Q: What does harmonic transition-state theory on r2SCAN+rVV10//rev-vdW-DF2 give for MoO<sub>2</sub>I<sub>2</sub>(a) → MoO<sub>2</sub>I(a) + I(a) on the Mo(111) facet (remark: the same calculation in rev-vdW-DF2 missed its lab check on barriers; it probably has a faster way to split)?
A: The reactive sticking coefficient at 300 °C (log10) is 0.0.

Q: What does harmonic transition-state theory on r2SCAN+rVV10//rev-vdW-DF2 give for RuOF<sub>4</sub>* dissociation to RuOF<sub>3</sub>* + F* on B/Ru(0001) with 23.6 B atoms/nm² (1.02 nm² cell) (remark: the same calculation in rev-vdW-DF2 missed its lab check on clean surfaces' barriers; the layer has a lower arrangement that the search missed; the search may have missed a lower arrangement of the layer; may be too fast, as any rise to the separated fragments isn't counted)?
A: The reactive sticking coefficient at 300 °C (log10) is 0.0.

Task: estimate the harmonic transition-state theory on rev-vdW-DF2 result for *NH<sub>3</sub> → *NH<sub>2</sub> + *H on CH<sub>2</sub>CHCH<sub>2</sub>*-precovered Ir(111), 1.9 CH<sub>2</sub>CHCH<sub>2</sub>* nm⁻² (1.03 nm² cell) (remark: this method missed its lab check on clean surfaces' barriers; any barrier to entering the layer is left out).
Answer: log10 of the reactive sticking coefficient at 300 °C, neglecting site blocking by the layer -3.9

Q: What does harmonic transition-state theory on r2SCAN+rVV10//rev-vdW-DF2 give for the surface reaction MoOCl<sub>4</sub>(a) → MoOCl<sub>3</sub>(a) + Cl(a) on the Si termination of Mo<sub>3</sub>Si(110) in the presence of 8.9 preadsorbed Si atoms per nm² (1.35 nm² cell) (remark: the same calculation in rev-vdW-DF2 missed its lab check on clean surfaces' barriers; no saddle, as the path falls straight to the products; may be too fast, as any rise to the separated fragments isn't counted)?
A: The reactive sticking coefficient at 300 °C (log10) is 0.0.

Q: What does harmonic transition-state theory on r2SCAN+rVV10//rev-vdW-DF2 give for the dissociation of adsorbed AlCl3 into adsorbed AlCl2 and Cl on Al/Ni-terminated NiAl(110) at a preadsorbed Ni coverage of 22.4 nm⁻² (surface cell area 0.94 nm²) (remark: the same calculation in rev-vdW-DF2 missed its lab check on clean surfaces' barriers; may include the slab's own magnetism; may be too fast, as any rise to the separated fragments isn't counted)?
A: The reactive sticking coefficient at 300 °C (log10) is 0.0.

Task: estimate the harmonic transition-state theory on rev-vdW-DF2 result for the reaction Ni(CH2CHCH2)(Cp)* → Ni(Cp)* + CH2CHCH2* on Si-terminated NiSi2(111) precovered with 5.2 CH2CHCH2 per nm² (1.15 nm² cell) (remark: this method missed its lab check on clean surfaces' barriers; the barrier may be too high, as the path starts above the reactants' lowest state; counts from the reactant's rearranged layer; the top may be too high, as its layer is in a higher form than the reactant's; the search may have missed a lower arrangement of the layer; the path may rise further; a lower path may have been missed; only an estimate, as no saddle converged; may be too fast, as any rise to the separated fragments isn't counted).
Answer: log10 of the reactive sticking coefficient at 300 °C, neglecting site blocking by the layer -33.9

Q: What does harmonic transition-state theory on RPBE//rev-vdW-DF2 give for the reaction SiH3N(CH3)2* → N(CH3)2* + SiH3* on Si-terminated C54-TiSi2(111) precovered with 1.7 C6H6 per nm² (1.82 nm² cell) (remark: the barrier may be too high, as the path starts above the reactants' lowest state; any barrier to entering the layer is left out; may be too fast, as any rise to the separated fragments isn't counted)?
A: The log10 of the reactive sticking coefficient at 300 °C, neglecting site blocking by the layer is -8.7.

Q: What does harmonic transition-state theory on rev-vdW-DF2 give for the reaction Rh(EtCp)(cod)* → Rh(cyclo[CH2CH2CHCHCH2CHCHCH])(EtCp)* + H* on Rh(111) precovered with 1.3 (EtCp) per nm² (1.57 nm² cell, cod: 1,5-cyclooctadiene) (remark: this method missed its lab check on clean surfaces' barriers; any barrier to entering the layer is left out; may be too fast, as any rise to the separated fragments isn't counted)?
A: The log10 of the reactive sticking coefficient at 300 °C, neglecting site blocking by the layer is 0.0.